With DFT-r2SCAN, we obtain for a Ga atom (bonded to 4 O; 3.65 Å from the defect) at an O vacancy holding two H (charge 0; as two H on metals; the missing O was bonded to 2 Ga and 1 Zn; nearest metals Ga at 1.7 Å, Ga at 1.9 Å, Zn at 3.4 Å, In at 3.9 Å and Ga at 4.1 Å) in low-density a-InGaZnO4 (ρ = 5.24 g/cm³) (remark: such values missed their lab check; a learned potential made the glass) a ⁷¹Ga quadrupole coupling constant (C_Q) of -10.2 MHz and a η (EFG) of 0.46.
Calculations on CH3N(C)CHC* → CH3NC* + CHC* on Al/Co-terminated CoAl(110) with optB88-vdW//rev-vdW-DF2 (remark: not checked against measurements; the program warned about an electronic state) yield an energy of reaction with all species adsorbed separately of 0.24 eV.
Calculations on H trapped at a vacancy in Fe [Im-3m] (ferromagnetic, H next to 5 Fe) with RPBE yield a minimum H-Fe distance of 1.69 angstrom and an off-center displacement of H from the vacancy at the nearest ideal Fe site of 1.21 angstrom.
Calculations on an In atom (bonded to 5 O; 3.45 Å from the defect) at an O vacancy holding one H (charge +1; as H on metal; the missing O was bonded to 1 In, 1 Ga and 1 Zn; nearest metals Ga at 2.0 Å, Zn at 2.3 Å, In at 2.7 Å, Zn at 3.3 Å and Zn at 3.5 Å) in amorphous In-Ga-Zn oxide (In:Ga:Zn = 1:3:6) with HSE06 on r2SCAN geometries (remark: such values missed their lab check, which had only other elements; a learned potential made the glass; includes a lasting rearrangement of the glass) yield a nuclear quadrupole interaction constant C_Q(¹¹⁵In) of 244 MHz.
With DFT-r2SCAN, we obtain for wurtzite AlN with Y on 25% of the cation sites, with the dopants filling adjacent basal planes in turn (stress-free, Al36Y12N48 cell) (remark: not checked against measurements) a lattice constant a of 3.250 angstrom and a c of 5.309 angstrom.
Calculations on lead replacing silicon in beta-silicon nitride (overall spin moment 1 μB when the defect charge is -1, 0 μB when it is -2) with DFT-HSE06 (remark: one charge is never the lowest (negative U); it has rearranged away from the named sites; one vibration describes it poorly; such values missed their lab check) yield a Huang-Rhys parameter for charge state -1, from the relaxed geometry of charge state -2 of 45, an accepting-mode phonon energy ħΩ for charge state -1, along the -1/-2 configuration coordinate of 20 meV, a Huang-Rhys parameter for charge state -2, from the relaxed geometry of charge state -1 of 180 and an accepting-mode phonon energy ħΩ for charge state -2, along the -1/-2 configuration coordinate of 15 meV.
With rev-vdW-DF2, we obtain for Ni(CH3NC(CH3)NCH2) adsorbed on Ni/Si-terminated NiSi(111) a length of the Ni–N bond in the adsorbed state of 1.90 angstrom.
Calculations on breaking of the I–Si bond of surface-bound SiI, giving I* and Si*, on Mo(110) predosed to 16.9 Si per nm² (simulation cell of 1.12 nm² in the surface plane) with harmonic transition-state theory on optB88-vdW//rev-vdW-DF2 (remark: the same calculation in rev-vdW-DF2 missed its lab check on clean surfaces' barriers; the barrier may be too high, as the path starts above the reactants' lowest state; the saddle has no imaginary mode on a rigid slab) yield a log10 of the reverse rate constant in s⁻¹ at 300 °C, per site at unit coverages of 10.0.